Calculated properties

SbAs$_3$Se$_6$ (space group P2$_1$/m) | r2SCAN+rVV10 | Pugh ratio (K/G): 2.40 | speed of longitudinal sound waves: 2.81 km/s | transverse wave speed c$_T$: 1.46 km/s | mean sound speed: 1.63 km/s | Debye temperature (Θ$_D$): 164 K | theoretical minimum κ$_L$: 0.37 W m-1 K-1